Calculated properties

Q: What does PET-MAD-S 1.6 (machine-learned potential) give for ordered Ge0.3Si0.7 (R3m, No. 160)?
A: The elastic constant C44 is 45.35 GPa, the Poisson's ratio (Hill average) is 0.244, the Vickers hardness (empirical estimate) is 7.665 GPa, the longitudinal speed of sound in a polycrystal is 6.744 km/s, the transverse speed of sound in a polycrystal is 3.924 km/s and the elastic Debye temperature is 470.7 K.

Q: What does PBE give for Co4Cr4Ge7 (I4/mmm, No. 139)?
A: The lattice constant a is 12.70 Å and the lattice constant c is 5.049 Å.